Q: What does r²SCAN+rVV10 give for the reaction AsH2C(CH3)3(g) → AsHC(CH3)3* + H* (dissociative adsorption; AsHC(CH3)3 goes to the In atom and H to the P atom) at two bonded surface atoms (bare In and bare P) on bare InP(111)A-(2×2) (periodic surface cell, 1.80 nm²)?
A: The As-In distance at the transition state (a bond that the reaction forms) is 2.72 Å, the H-P distance at the transition state (a bond that the reaction forms) is 1.70 Å, the As-H distance at the transition state (a bond that the reaction breaks) is 1.83 Å and the lower bound on the transition state's imaginary frequency is 659 cm-1.